First-principles data

* gas-phase ion-pair formation e⁻ + SbMe2(OiPr) → SbMe2⁻ + OiPr⁺ (rearranged) + e⁻: r2SCAN-D4//ωB97X-D3(BJ) (remark: not checked against measurements) thermochemical threshold energy at 0 K 7.77 eV
* C-on-N defect at an inner N position in a single layer of MoSi₂N₄ in vacuum: rev-vdW-DF2 most stable charge with Fermi level in mid gap -1 e
* In–P oxidation by Br₂(aq) in InP modeled as the InCl₂(H₂O)-PH₂ cluster, 3 further explicit waters, etchant at 1 mol/L, multistep oxidation: ωB97M-V/SMD//B3LYP-D4 (remark: this method missed its lab check; no saddle was found, so a constrained structure stands in for it; includes the metal's uptake of water; the metal may hold too few waters) Gibbs energy of the first transition state relative to the separated reactants (P-Br forms and Br-Br breaks, 25 °C) 17.8 kJ/mol
* interstitial O₂ in amorphous In-Zn-O (In:Zn = 1:5): hybrid DFT (HSE06) (remark: a learned potential made the glass; not checked against measurements, and a related check on crystals missed) standard deviation over sites beside voids of the transition level (0/-2) 0.25 eV, standard deviation over sites beside voids of the transition level (0/-1) 0.28 eV